Compound; Case; Theory; Remark; Principal ²⁰⁷Pb hyperfine value (smallest in size) [MHz]; Principal ²⁰⁷Pb hyperfine value (middle in size) [MHz]; Principal ²⁰⁷Pb hyperfine value (largest in size) [MHz]
monoclinic hafnium dioxide; Pb incorporated on the Hf sublattice, charge +1, spin 1/2, about C1 symmetry, nucleus: Pb with 7 O at 2.10 to 2.35 Å, part of the defect, 2.35 Å from the atom with the most spin; HSE06; the isotropic part lacks core polarization; -51.9; -57.4; -70.9